{"compound": "cubic ordered Ra2LuTa0.875Nb0.125O6", "space_group": "Fm-3m, cubic", "method": "PBE0", "D_calc [g/cm3]": 9.79, "E_hull (compound itself excluded from the hull) [meV/atom]": 0}
{"compound": "hexagonal SrBeGe", "space_group": "P6_3/mmc, hexagonal", "method": "PBEsol", "D_calc [g/cm3]": 4.39, "electronic DOS g(E_F) [per eV per atom]": 0.28}
{"compound": "K2TlAsTe3", "space_group": "P213", "method": "r²SCAN+rVV10", "D_calc [g/cm3]": 4.88, "E_hull (compound itself excluded from the hull) [meV/atom]": 13, "E_coh [eV per atom]": 2.76}
{"compound": "monoclinic SnV6O8F6", "space_group": "C2/m, monoclinic", "method": "r²SCAN", "D_calc [g/cm3]": 4.11, "E_hull (compound itself excluded from the hull) [meV/atom]": 58, "E_coh [eV per atom]": 5.58}